Calculated properties

1. monoclinic CoPdNi4B2 [Pm]: DFT (PBEsol) density of states N(E) averaged over approximately E_F ± 0.4 eV 0.904 states/eV per atom, spin polarization ratio near the Fermi energy -26.61 %, highest spin magnetic moment among all atomic sites 1.079 μB
2. hexagonal Co2Al5 [P63/mmc], lead substitutional on aluminum (next to 6 Al and 6 Co), site fraction 1/20: WC density of states N(E) averaged over approximately E_F ± 0.4 eV 0.313 states/eV per atom
3. CaZn [P63/mmc], Mg substituting for Zn (site 2 of 2), 1 in 16: AM05 density of states N(E) averaged over approximately E_F ± 0.4 eV 0.785 states/eV per atom
4. monoclinic Zr5TeS3 [Cm]: r2SCAN meta-GGA density of states N(E) averaged over approximately E_F ± 0.4 eV 0.604 states/eV per atom, ΔH_mix relative to Zr5Te4 (I4/m) and Zr5S4 (I4/m) 9.187 meV per atom
5. orthorhombic TiRh6Al5 [Cmmm], neutral aluminum monovacancy (site 3 of 3), 36-atom supercell: r2SCAN meta-GGA density of states N(E) averaged over approximately E_F ± 0.4 eV 0.295 states/eV per atom
6. orthorhombic HfV2P [Cmcm], neutral phosphorus monovacancy, 24-atom supercell: r2SCAN meta-GGA density of states N(E) averaged over approximately E_F ± 0.4 eV 0.669 states/eV per atom
7. lautite (CuAsS): DFT (PBEsol) density of states N(E) averaged over approximately E_F ± 0.4 eV 0.107 states/eV per atom
8. orthorhombic Pd5Au2Cu [Pbam], neutral palladium monovacancy (site 3 of 3), 32-atom supercell: r2SCAN meta-GGA density of states N(E) averaged over approximately E_F ± 0.4 eV 0.991 states/eV per atom